| Formula | Space group | System | Method | Remark | E$_{f}$ [eV] |
|---|---|---|---|---|---|
| triclinic Ti$_{2}$N$_{2}$O | P1 | neutral missing O atom (site 1 of 3), 30-atom supercell, referenced to the pure elements | GGA-PBEsol | doubtful: it relaxed to a cell whose proportions differ from the given one's by over 8% | 4.16 |